Computed values

| Crystal | Functional | Energy change from the start [eV] |
|---|---|---|
| Si: the Si(001) surface with 3 Ge and 2 H added, and 1 Si removed, structure adf403 | PBEsol | 1.30 |